Calculations on TlLuSe2 (R-3m) with r2SCAN+rVV10 yield a largest Brillouin figure n⁷p²/ρv of 1774.5 10⁻⁹ m² s/kg, a change of the mean refractive index with pressure of 25.17 10⁻³ per GPa, a largest stress-optic coefficient of 34.9 per TPa and a largest acousto-optic figure of merit for longitudinal sound of 61.97 10⁻¹⁵ s³/kg.

Calculations on LuInSe2 (R-3m) with r2SCAN+rVV10 yield a largest Brillouin figure n⁷p²/ρv of 4841.6 10⁻⁹ m² s/kg, a change of the mean refractive index with pressure of 40.82 10⁻³ per GPa, a largest stress-optic coefficient of 39.7 per TPa and a largest acousto-optic figure of merit for longitudinal sound of 121.14 10⁻¹⁵ s³/kg.

With r2SCAN+rVV10, we obtain for RbLuTe2 (R-3m) a largest Brillouin figure n⁷p²/ρv of 495.4 10⁻⁹ m² s/kg, a change of the mean refractive index with pressure of 24.89 10⁻³ per GPa, a largest stress-optic coefficient of 11.6 per TPa and a largest acousto-optic figure of merit for longitudinal sound of 22.37 10⁻¹⁵ s³/kg.